{"formula": "AlGaY2O6", "sg": "No. 8", "xc": "PBEsol", "crystallographic density D_x [g/cm³]": 5.117, "average nearest-neighbor distance ⟨d_NN⟩ [Å]": 1.987, "lattice parameter a [Å]": 11.32, "b [Å]": 3.196, "lattice parameter c [Å]": 6.843, "lattice angle β of the conventional cell [deg]": 103.7}
{"formula": "TaZr", "sg": "No. 166", "xc": "PBEsol", "crystallographic density D_x [g/cm³]": 11.36, "average nearest-neighbor distance ⟨d_NN⟩ [Å]": 3.027, "lattice parameter a [Å]": 3.027, "lattice parameter c [Å]": 15.03, "mean Zr-site bond distance (CN = 12) [Å]": 3.041}
{"formula": "CdMg5S3Te3", "sg": "P3m1", "xc": "LDA", "crystallographic density D_x [g/cm³]": 3.661, "average nearest-neighbor distance ⟨d_NN⟩ [Å]": 2.531, "lattice parameter a [Å]": 4.257, "lattice parameter c [Å]": 20.60, "mean Mg-site bond distance (CN = 4) [Å]": 2.582}
{"formula": "YAgCs2Cl6", "sg": "No. 225", "xc": "PBEsol", "crystallographic density D_x [g/cm³]": 3.798, "average nearest-neighbor distance ⟨d_NN⟩ [Å]": 2.839, "lattice parameter a [Å]": 10.57, "mean Ag-site bond distance (CN = 6) [Å]": 2.680, "measured": "a = 10.698 Å (cubic elpasolite (K2NaAlF6 type))"}
{"formula": "Hg3MgS2Te2", "sg": "No. 156", "xc": "PBE", "crystallographic density D_x [g/cm³]": 6.395, "average nearest-neighbor distance ⟨d_NN⟩ [Å]": 2.651, "lattice parameter a [Å]": 4.430, "lattice parameter c [Å]": 14.45, "mean Hg-site bond distance (CN = 4) [Å]": 2.766}
{"formula": "SnSrSc2O6", "sg": "No. 146", "xc": "PBE", "crystallographic density D_x [g/cm³]": 4.895, "average nearest-neighbor distance ⟨d_NN⟩ [Å]": 2.112, "lattice parameter a [Å]": 5.580, "lattice parameter c [Å]": 14.80, "mean Sr-site bond distance (CN = 3) [Å]": 2.424}
{"formula": "BiNbLi2O6", "sg": "No. 146", "xc": "PBE", "crystallographic density D_x [g/cm³]": 5.558, "average nearest-neighbor distance ⟨d_NN⟩ [Å]": 2.031, "lattice parameter a [Å]": 5.404, "lattice parameter c [Å]": 14.59, "mean Bi-site bond distance (CN = 6) [Å]": 2.157}
{"formula": "Ba2Hf2N3Cl3", "sg": "P-4m2", "xc": "PBE", "crystallographic density D_x [g/cm³]": 6.058, "average nearest-neighbor distance ⟨d_NN⟩ [Å]": 2.462, "lattice parameter a [Å]": 4.374, "lattice parameter c [Å]": 11.18, "mean Cl-site bond distance (CN = 2) [Å]": 2.700}
{"formula": "CuCl2", "sg": "P4/mmm", "xc": "PBE+D3(BJ)", "crystallographic density D_x [g/cm³]": 2.981, "average nearest-neighbor distance ⟨d_NN⟩ [Å]": 2.247, "lattice parameter a [Å]": 4.494, "lattice parameter c [Å]": 3.709, "smallest separation between any copper atom and another atom [Å]": 2.247, "measured": "CuCl2 (phase not stated): density = 3.4 g/cm³ (monoclinic)"}
{"formula": "ZrPb3O5", "sg": "No. 140", "xc": "PBEsol", "crystallographic density D_x [g/cm³]": 9.106, "average nearest-neighbor distance ⟨d_NN⟩ [Å]": 2.199, "lattice parameter a [Å]": 6.925, "lattice parameter c [Å]": 12.06, "mean Zr-site bond distance (CN = 4) [Å]": 1.958}
{"formula": "Ta5CO4", "sg": "R-3m", "case": "at 3 GPa", "xc": "PBEsol", "crystallographic density D_x [g/cm³]": 15.02, "average nearest-neighbor distance ⟨d_NN⟩ [Å]": 2.216, "mean O-site bond distance (CN = 6) [Å]": 2.287}
{"formula": "ordered In0.5Al0.5N", "sg": "No. 160", "xc": "PBE", "crystallographic density D_x [g/cm³]": 5.322, "average nearest-neighbor distance ⟨d_NN⟩ [Å]": 1.965, "lattice parameter a [Å]": 3.330, "lattice parameter c [Å]": 16.55, "average first-shell bond length around the Al site [Å]": 1.870}
{"formula": "Nb2O5", "sg": "Pmmn", "xc": "PBE+D3(BJ)", "crystallographic density D_x [g/cm³]": 4.477, "average nearest-neighbor distance ⟨d_NN⟩ [Å]": 1.862, "lattice parameter a [Å]": 3.823, "b [Å]": 12.97, "lattice parameter c [Å]": 3.976, "mean Nb-site bond distance (CN = 5) [Å]": 1.973, "measured": "Nb2O5 (phase not stated): density = 4.47 g/cm³ (theoretical (fully dense))"}
{"formula": "Ga2Na2Se3Te", "sg": "No. 156", "xc": "r2SCAN+D3(BJ)", "crystallographic density D_x [g/cm³]": 4.059, "average nearest-neighbor distance ⟨d_NN⟩ [Å]": 2.656, "lattice parameter a [Å]": 3.882, "lattice parameter c [Å]": 34.47, "mean Na-site bond distance (CN = 4) [Å]": 2.926}
{"formula": "PbAgF6", "sg": "No. 2", "xc": "PBE", "crystallographic density D_x [g/cm³]": 4.984, "average nearest-neighbor distance ⟨d_NN⟩ [Å]": 2.087, "lattice parameter a [Å]": 5.598, "b [Å]": 5.716, "lattice parameter c [Å]": 5.905, "mean Pb-site bond distance (CN = 6) [Å]": 2.117}
{"formula": "Bi4As", "sg": "No. 139", "xc": "PBE", "crystallographic density D_x [g/cm³]": 10.23, "average nearest-neighbor distance ⟨d_NN⟩ [Å]": 3.221, "lattice parameter a [Å]": 3.835, "lattice parameter c [Å]": 20.10, "mean As-site bond distance (CN = 8) [Å]": 3.169}